{"formula": "adsorbed cyclo-CCH2CH2CHCHCH2CHCH on the (211) surface of rhodium", "xc": "rev-vdW-DF2", "remark": "this method missed its lab check", "formation energy w.r.t. CH4(g) + H2(g) [eV]": 5.89}
{"formula": "Al(CH3)2Cp adsorbed on Al-terminated γ-TiAl(110)", "xc": "r²SCAN+rVV10//rev-vdW-DF2", "remark": "the same calculation in rev-vdW-DF2 missed its lab check; some starts fell apart, so it may be short-lived; the slab's lower magnetic state isn't used", "formation energy (against Al(CH3)2Cp(g)) [eV]": -1.29, "formation energy with Al(s), CH4(g) and H2(g) as reference states [eV]": 6.59}
{"formula": "CHCCHC(ads) on the mixed Ni–Si termination of NiSi(010) (unit cell edges b < a < c)", "xc": "r²SCAN+rVV10//rev-vdW-DF2", "remark": "the same calculation in rev-vdW-DF2 missed its lab check; the surface itself rearranges", "formation energy w.r.t. CH4(g) + H2(g) [eV]": 5.71}
{"formula": "ring-C6 adsorbed on Si-terminated TaSi2(10-12)", "case": "ring-C6: a ring of bare carbon atoms", "xc": "RPBE//rev-vdW-DF2", "remark": "the same calculation in rev-vdW-DF2 missed its lab check; the surface itself rearranges", "formation energy w.r.t. CH4(g) + H2(g) [eV]": 11.76}
{"formula": "CH3C(C)C(C)CH adsorbed on the Ru(10-11) surface", "xc": "r²SCAN+rVV10//rev-vdW-DF2", "remark": "the same calculation in rev-vdW-DF2 missed its lab check", "formation energy w.r.t. CH4(g) + H2(g) [eV]": 5.62}
{"formula": "Al(CH3)2 adsorbed on Al/Ni-terminated NiAl(110) precovered with 3.7 (Cp) per nm²", "case": "1.64 nm² cell", "xc": "rev-vdW-DF2", "remark": "this method missed its lab check on clean surfaces; an adsorbed state may be short-lived", "formation energy with Al(s), CH4(g) and H2(g) as reference states [eV]": 0.91}
{"formula": "Al(N(CH3)2)3F on the Al termination of Al3Ta(110)", "xc": "optB88-vdW//rev-vdW-DF2", "remark": "the same calculation in rev-vdW-DF2 missed its lab check", "energy of formation from Al(s), CH4(g), NH3(g), HF(g) and H2(g) [eV]": -0.11}
{"formula": "oxygen interstitial defect in a-In-Zn-O, In/Zn = 1/2", "case": "at a site where it rests at charge 0 as a peroxide ion, with O bonded to Zn at 1.99 Å, In at 2.13 Å, Zn at 2.45 Å, and O bonded to Zn at 2.08 Å, In at 2.30 Å, In at 2.31 Å, Fermi level at the conduction band minimum, against ½O2", "xc": "DFT-r2SCAN", "remark": "a learned potential made the glass; not checked against measurements, and a related check on crystals missed; one site in one model; includes a lasting rearrangement of the glass", "energy of formation for charge state -2 [eV]": -0.56}